Calculated properties

GeSi₈C₉ (space group Imm2, #44) was studied in DFT (r2SCAN), where its bulk elastic modulus equals 223 GPa.

Be₃IrNi (space group I4mm, #107) was studied in DFT (r2SCAN), where its r2SCAN electron-phonon resistivity at 300 K in the lowest-resistivity direction equals 10.21 μΩ-cm, its resistivity ratio of the least conductive to the most conductive direction at the r2SCAN level equals 1.89, its phonon contribution to the electrical resistivity at 77 K (Ziman formula) equals 1.55 μΩ-cm, its temperature coefficient of the phonon-limited resistivity at 300 K in r2SCAN equals 0.413 % per K, its Drude mean free time of electrons at 300 K from the r2SCAN functional equals 13.8 fs and its Drude plasma frequency calculated with r2SCAN equals 5.41 eV.

Within r2SCAN+rVV10 with the gap of HSE06, with independent particles, PbSe₃ (space group P2₁/m, #11) is found to have an imaginary refractive index k of the film at 193 nm of 1.76 and a film refractive index at 193 nm of 1.21.

Au4Cd3Zn (space group Pmma) was studied in DFT (r2SCAN), where its net spin moment equals 0.00 μ_B/atom.